{"compound": "LiDyO₂", "space_group": "Pnma, no. 62", "method": "r²SCAN", "energy of formation [eV per atom]": -3.20}
{"compound": "CaAs₂P", "space_group": "P1̄, no. 2", "method": "r2SCAN+rVV10", "density [g/cm³]": 4.16, "energy above competing phases [meV/atom]": 5, "cohesive energy [eV/atom]": 3.68}